Computed values

PBE0-D3(BJ)//ωB97X-D3(BJ) run on gas-phase dissociation AlMe3(PH3) → AlMe3 + PH3 (remark: not checked against measurements) finished: bond strength (BDE, 0 K) = 0.47 eV
DFT-r2SCAN run on N on O's site in amorphous InGaZnO4 of low density (5.24 g/cm³), charge 0, with N bonded to Ga at 1.85 Å, Ga at 1.91 Å, Zn at 1.92 Å (remark: a learned potential made the glass) finished: Bader effective charge of that N = -1.17 e
CCSD(T)//ωB97X-D3(BJ) run on gaseous SiH3(nPr), name: propylsilane (remark: not checked against measurements) finished: IE_v = 10.79 eV, AIE = 9.75 eV
transition-state theory on HSE06-D3(BJ)//r2SCAN+rVV10 run on amorphous SiO2 with 4.1 OH per nm², dicarbonyl(methylcyclopentadienyl)(nitrosyl)molybdenum adsorbed, 1.45 nm² cell (remark: not checked against measurements; one patch of a glass that a learned potential made; the slab has a lower form) finished: Arrhenius activation energy for molecular desorption (250 °C) = 1.22 eV, lg(k_des/s⁻¹), molecular desorption, T = 150 °C = 4.7, lg(k_des/s⁻¹), molecular desorption, T = 250 °C = 7.5, lg(k_des/s⁻¹), molecular desorption, T = 350 °C = 9.4, lg(k_des/s⁻¹), molecular desorption, T = 450 °C = 10.7
LAK on r2SCAN geometries run on tantalum-doped SnO2 (P42/mnm) with [Ta_Sn] = 8.6×10²⁰ cm⁻³ (3.12% of that sublattice), neutral dopants in a periodic supercell, undoped r2SCAN lattice parameters, without SOC (remark: the same calculation in HSE06 missed its lab check) finished: computed shift in bandgap energy from the undoped to the doped crystal (host-like band edges) = 0.080 eV
HSE06+rVV10 on r2SCAN+rVV10 geometries run on Pt/1H-WSe2 monolayer with one upper-face Se monovacancy (one Pt atom, no substrate) (remark: the same calculation in r2SCAN+rVV10 missed its lab check) finished: binding energy at the most stable site, relative to the free atom (positive = bound) = 5.95 eV, transition-state energy relative to the isolated atom, for passage through the sheet = -0.84 eV, lowest-energy-site energy with respect to an adatom on the pristine monolayer = -3.37 eV, ETS for penetration vs. adatom on the pristine sheet = 1.74 eV
PBE0-D3(BJ) on r2SCAN+rVV10 geometries run on a-C:H with 36 at.% H (modeled as C96H54), one NH3 molecule, most favorable site in one cell, center to nearest glass atom 2.31 Å before insertion, shortest contact after insertion 2.04 Å for H–H (remark: not checked against measurements; the glass is a bond-switching model; for the intact gas, which may also react with the glass) finished: gas insertion energy E_ins (w.r.t. the free gas, negative for binding) = -0.33 eV
DFT-r2SCAN run on Nb3Al2N (P4132, cubic) finished: lattice parameter a = 7.036 Å [lab value: a = 7.034 Å (cubic)]
ωB97M-V//ωB97X-D3(BJ) run on protonolysis reaction ZrF4(g) + CH3OH(g) → Zr(CH3O)F3(g) + HF(g) (remark: this method missed its lab check on transition metals' reaction enthalpies) finished: H(products) − H(reactants) at 298 K = 29.2 kJ mol⁻¹, ΔGr at 1 bar and 100 °C = 30.5 kJ mol⁻¹, ΔGr at 1 bar and 200 °C = 31.6 kJ mol⁻¹, ΔGr at 1 bar and 300 °C = 32.7 kJ mol⁻¹, ΔGr at 1 bar and 400 °C = 33.9 kJ mol⁻¹
DFT-HSE06 run on orthorhombic Pca2_1 HfO2 doped with Sn on 3.12% of the cation sites, with uncompensated vacancies on 3.12% of the O sites, zero stress, single Hf31SnO62 SQS, single domain, axis 1 ∥ long axis, axis 3 ∥ P (fluorite reference) (remark: not checked against measurements) finished: stiffness tensor element c44 = 93 GPa, stiffness tensor element c55 = 85 GPa, stiffness tensor element c66 = 117 GPa
DD-r2SCAN run on monoclinic HfO2, rhenium at the hafnium position (Re_{Hf}), total magnetic moment 1 μB for q = -2 and 0 μB for q = -3, metastable configuration at q = -2 (remark: one charge is never the lowest (negative U); such values missed their lab check) finished: ΔE_rel at q = -2, initial geometry q = -3 = 0.92 eV, Huang–Rhys factor for lattice relaxation after the charge-state change -3 → -2, evaluated in charge state -2 = 25, effective phonon frequency ħΩ for charge state -2 in the -2/-3 configuration coordinate diagram = 29 meV, ΔE_rel at q = -3, initial geometry q = -2 = 0.89 eV, Huang–Rhys factor for lattice relaxation after the charge-state change -2 → -3, evaluated in charge state -3 = 23, effective phonon frequency ħΩ for charge state -3 in the -2/-3 configuration coordinate diagram = 31 meV
rev-vdW-DF2//r2SCAN+rVV10 run on a-Si3N4 slab terminated by NH2 (4.3 nm⁻²) and NH (4.3 nm⁻²), reaction Mo(CO)6 → Mo(CO)5* + CO at a full inhibitor layer of pivalic acid (bound by tBuCOOH + NH2* → C5H9O2* + NH3; 3.4 per nm²), less one molecule per cell,, surface cell area 1.16 nm² (remark: not checked against measurements; its edge-sharing tetrahedra may be unusually reactive; one patch of a glass that a learned potential made; the slab has a lower form) finished: apparent activation energy relative to the separated reactants = 1.37 eV, Ea from the adsorbed state = 1.88 eV, increase in TS energy caused by the inhibitor, relative to the uninhibited surface, each at its best site = 0.71 eV, E(adsorbed products) − E(separated reactants) = 0.71 eV, ΔE, separated reactants → separated products = 0.71 eV
DD-PBE0 on HSE06 geometries run on GaAs, oxygen–vacancy complex (O_{As}–V_{Ga}), charge -1, spin 1/2, about Cs symmetry, nucleus: Ga with 4 As at 2.43 to 2.48 Å, 2.43 Å from the atom with the most spin, mean of 2 alike (remark: rough, as it's sensitive to the k-mesh; the isotropic part lacks core polarization) finished: Fermi contact term for ⁶⁹Ga = -20.1 MHz, ⁶⁹Ga anisotropic hyperfine parameter b (A∥ = a + 2b) = 2.13 MHz
rev-vdW-DF2 run on carbon-depositing step CCHCHC* → CHCHC* + C* on the (0001) face of ruthenium (remark: not checked against measurements) finished: ΔEr (each adsorbed species calculated separately) = 0.28 eV
r2SCAN with semicore states run on a-In–Ga–Zn–O with cation ratio In:Ga:Zn = 1:2:1, In atom (bonded to 5 O at 2.05 to 2.15 Å), undefected host, quenched structure no. 1 (remark: such values missed their lab check, which had only other elements; a learned potential made the glass) finished: ¹¹⁵In quadrupolar coupling constant C_Q = 81 MHz
DFT-r2SCAN run on a-In-Zn-O (In:Zn = 2:1) containing an H_i defect, charge +1, hydroxyl O bonded to In at 2.13 and 2.16 Å, next O at 1.73 Å from H (remark: a learned potential made the glass; this method's wavenumbers just missed their lab check) finished: harmonic O–H stretch wavenumber = 3191 cm⁻¹, O-H bond length = 0.992 Å, H Bader charge = 0.62 e
RPBE on rescaled r2SCAN geometries run on IrAl (Pm-3m), free-standing 0.96 nm diameter [111] nanowire, 28 atoms per repeat, as Al14Ir14, 300 K, current along the wire (remark: not checked against measurements; functionals differ widely on its moments; the k-mesh may miscount a channel) finished: conductance in the ballistic limit = 3.97 G₀, conductance per unit cross-section in the ballistic limit = 0.414 ×10¹⁵ S/m², per-area ballistic conductance ratio (G/A)/(G/A)_bulk = 1.27, electrical conductivity normalized to the bulk value for the same constant relaxation time = 0.532
ωB97M-V//ωB97X-D3(BJ) run on gaseous Mo(EtCp)(CO)2(NO), name: dicarbonyl(ethylcyclopentadienyl)(nitrosyl)molybdenum finished: contribution of nitrogen 2p atomic orbitals to the molecular orbital holding the excess electron in the relaxed anion = 38 %, contribution of oxygen 2p atomic orbitals to the molecular orbital holding the excess electron in the relaxed anion = 29 %, contribution of molybdenum 4d atomic orbitals to the molecular orbital holding the excess electron in the relaxed anion = 15 %, contribution of carbon 2p atomic orbitals to the molecular orbital holding the excess electron in the relaxed anion = 14 %, root-mean-square (RMS) radius of the orbital occupied by the extra electron in the geometry-optimized anion = 2.0 Å
harmonic transition-state theory on rev-vdW-DF2 run on Br atom transfer from adsorbed SiBrI to the Si-terminated C54-TiSi2(111) surface, leaving SiI* (remark: this method missed its lab check on barriers; the saddle has no imaginary mode on a rigid slab) finished: 200 °C forward rate constant, log10(k/s⁻¹) = 8.1, 300 °C forward rate constant, log10(k/s⁻¹) = 8.8, 400 °C forward rate constant, log10(k/s⁻¹) = 9.4, log10 of the reverse reaction rate per site in s⁻¹ at unit coverages and 300 °C = 8.6
rev-vdW-DF2 run on reaction Cu(hfac)(cod)* + H* → Cu(cod)* + Hhfac* on Al-terminated θ-CuAl2(001), Hhfac: hexafluoroacetylacetone (enol), cod: 1,5-cyclooctadiene, hfac: hexafluoroacetylacetonate (remark: this method missed its lab check; a bond is so stretched that an adsorbate may be little more than its pieces; the barrier may be far too high, as the path may not begin at the reactant's lowest pose; only an estimate, as no saddle converged) finished: ETS − EIS, with the reactants adsorbed separately as the initial state = 0.75 eV
ωB97M-V//ωB97X-D3(BJ) run on gaseous InH(NHtBu), name: (tert-butylamido)hydridoindium (remark: not checked against measurements) finished: AIE = 6.17 eV
DFT-HSE06 run on Hf5ZnSb3 (P63/mcm, hexagonal), geometry optimized at the r²SCAN level finished: areal ballistic conductance for transport normal to the (0001) plane = 0.269 ×10¹⁵ S/m², areal ballistic conductance for transport normal to the (10-10) plane = 0.265 ×10¹⁵ S/m², areal ballistic conductance for transport normal to the (11-20) plane = 0.267 ×10¹⁵ S/m², areal ballistic conductance for transport normal to the (10-11) plane = 0.285 ×10¹⁵ S/m²
RPBE on r2SCAN geometries run on additional magnesium atom in the amorphous TiSi matrix, initial guess: largest voids, structure relaxed, mean across sites (remark: not checked against measurements; a learned potential made the glass) finished: E_sol (ref. bulk Mg) = 1.06 eV
ωB97X-D3(BJ) run on gas-phase reaction SiCl3(CH2CH2CH3) + HOSiH2OSiH2OH → SiCl2(CH2CH2CH3)(OSiH2OSiH2OH) + HCl, second reactant: a molecular model of a pair of neighbouring silanols; surface modeled: silica finished: S(products) − S(reactants) at 298 K and 1 bar = -45.8 J/(mol K), zero-point energy difference (products minus reactants) = -8.0 kJ mol⁻¹
r2SCAN+rVV10 run on free-standing h-BN monolayer with one six-membered ring removed, plus one K adatom, at the saddle point for penetration through the sheet (remark: the saddle is unconfirmed) finished: distortion energy of the sheet = 0.62 eV
PBEsol on rescaled r2SCAN geometries (VASP) run on AlN (F-43m, cubic), S_N at the (111) intrinsic stacking fault, q = +1, with respect to the same defect in the bulk on the polar fault's low-energy side (remark: not checked against measurements; uncertain by about 0.02 eV from the potential step across the fault) finished: site energy E_site in hexagonal (ABA) stacking at a distance of 0.3 Å from the central plane of the fault in the anion-face direction = 0.481 eV, segregation energy in a hexagonally stacked layer 2.2 Å from the fault centre towards the cation face = 0.143 eV, E_site at d = 4.7 Å from the fault center (cation-face side, cubic layer) = -0.072 eV
ωB97M-V/SMD//B3LYP-D4 run on the third intermediate in the aqueous cleavage of the Si-N bond of Si(OH)3-NH2 (a cluster model of silicon nitride) by NH2O⁻, 3 further explicit waters, etchant at 1 mol/L, associative path; at this point: adduct finished: Si-N Wiberg bond order (bond to the leaving group) = 0.37, IAO charge on the central Si atom = 1.82 e, IAO atomic charge on the departing N atom = -0.76 e
RPBE ΔSCF on r2SCAN+rVV10 geometries run on bare CoSi2(111), ending in a Si-Co-Si trilayer, C atom (bonded to 3 H and N; C-N 1.49 Å; one of 8 alike) of intact adsorbed Ta(NMe2)5, coverage 0.91 per nm² (remark: its lab check passed, but had no case like this; at best metastable, as a reacted form is lower) finished: C 1s BE (vs. EF, one-point calibration to experiment) = 285.25 eV
rev-vdW-DF2 run on substrate-free 1L 2H-WS2 containing an intralayer N interstitial (remark: the same atoms are lower as another defect; such values missed their lab check) finished: transition level ε(1+/0) measured from the VBM = 0.01 eV, transition level ε(1+/0) measured down from the CBM = 1.86 eV, CTL (+1/0) w.r.t. vacuum = -5.92 eV, transition level ε(0/1−) measured from the VBM = 1.43 eV, transition level ε(0/1−) measured down from the CBM = 0.43 eV, CTL (0/-1) w.r.t. vacuum = -4.50 eV
r2SCAN+rVV10 run on 8-cation-layer free-standing (100) slab of NaCl-type MgO (Fm-3m), 2 by 2 cell, top and bottom faces each with 2 × (O removed, NH put in its place) per 35 Å² cell (remark: not checked against measurements) finished: average bond distance in metal layer 1 counting inward from the surface (mean of top and bottom) = 2.099 Å, average bond distance in metal layer 2 counting inward from the surface (mean of top and bottom) = 2.101 Å, average bond distance in metal layer 3 counting inward from the surface (mean of top and bottom) = 2.093 Å, average bond distance in metal layer 4 counting inward from the surface (mean of top and bottom) = 2.093 Å
r2SCAN+rVV10//rev-vdW-DF2 run on the reaction AlHI* → AlI* + H* on Al/Sc-terminated Al3Sc(111) (remark: the same calculation in rev-vdW-DF2 missed its lab check; no saddle, as the path falls straight to the products) finished: energy of the highest point on the proposed path relative to the adsorbed reactant = 0.32 eV
ωB97M-V/SMD//B3LYP-D4 run on the second intermediate in the aqueous oxidation of the Si-H bond of Si(NH2)3-H (a cluster model of hydrogen-rich nitride or polysilazane) by H2O2, 3 further explicit waters, etchant at 1 mol/L, multistep oxidation; at this point: adduct finished: Si-H Wiberg bond order (bond to the leaving group) = 0.82, IAO charge on the central Si atom = 1.51 e, IAO atomic charge on the departing H atom = -0.23 e, Wiberg bond order (WBO) of the new silicon–oxygen bond = 0.72